DFT results

At the GGA-PBE level, Cu₂PbZrSe₄ (#6) (remark: doubtful: it includes the strain energy of another functional's geometry) shows an energy of formation of -0.62 eV per atom. According to PBE+D3(BJ), ordered TlGaS₁.₅Se₀.₅ (#156) has an energy of formation of -0.37 eV per atom.